DFT results

CuTeSeCl (P21/c), freestanding sheet, thickness of 3 layers / DFT-LDA / hole conductivity effective mass (directional harmonic mean): 1.732 m_e
Y2Ga2I5Cl3 (P1) / rVV10 / hole conductivity effective mass (directional harmonic mean): 0.682 m_e / polycrystalline shear modulus in the Voigt-Reuss-Hill approximation: 6.33 GPa / E_VRH: 16.39 GPa / maximum zone-centre phonon frequency ω_max of the modelled cell: 266.0 cm-1 / mixing enthalpy with respect to C2/m YGaI4 and C2/m YGaCl4: 10.73 meV/atom / VRH Poisson's ratio: 0.295
HfNAt (Pmmn), freestanding sheet, thickness of 2 layers / rVV10 / hole conductivity effective mass (directional harmonic mean): 0.209 m_e
NiSe5SF2 (P1) / BEEF-vdW / hole conductivity effective mass (directional harmonic mean): 0.734 m_e
La7YO12 (Pm) / r2SCAN meta-GGA / hole conductivity effective mass (directional harmonic mean): 3.335 m_e / mixing enthalpy with respect to Pnma Y2O3 and Pnma La2O3: 23.32 meV/atom
ZnSbTe2Cl (C2/m) / HISS / hole conductivity effective mass (directional harmonic mean): 0.288 m_e
BaSr2CaO4 (P4/mmm) / GGA-PBEsol (remark: doubtful: two programs disagree under PBEsol) / hole conductivity effective mass (directional harmonic mean): 0.810 m_e / mixing enthalpy with respect to Pm-3m Sr3CaO4 and Pm-3m Ba3CaO4: 30.64 meV/atom
Cd3Zn2Se3S2 (Cm) / GGA-PBEsol / hole conductivity effective mass (directional harmonic mean): 0.245 m_e
WSTe (Pm), freestanding sheet, thickness of 2 layers / mTASK (remark: doubtful) / hole conductivity effective mass (directional harmonic mean): 1.368 m_e
Li3Hg2In3Se3S5 (P1) / GGA-PBEsol / hole conductivity effective mass (directional harmonic mean): 0.429 m_e / polycrystalline shear modulus in the Voigt-Reuss-Hill approximation: 14.88 GPa / E_VRH: 39.82 GPa / maximum zone-centre phonon frequency ω_max of the modelled cell: 373.5 cm-1 / mixing enthalpy with respect to P-4 Li3Hg2In3Se8 and P-4 Li3Hg2In3S8: 5.490 meV/atom / VRH Poisson's ratio: 0.338
GeGaSbSe (P3m1), sheet, 1 layer / r²SCAN+D3(BJ) / hole conductivity effective mass (directional harmonic mean): 0.135 m_e
MgAl2Te4 (Ama2) / WC / hole conductivity effective mass (directional harmonic mean): 0.628 m_e
ZrSe2 (zirconium diselenide) (P63mc), freestanding sheet, thickness of 2 layers / r²SCAN+rVV10 / hole conductivity effective mass (directional harmonic mean): 0.202 m_e
La4Se3S5 (P1) / r2SCAN meta-GGA (remark: doubtful) / hole conductivity effective mass (directional harmonic mean): 0.351 m_e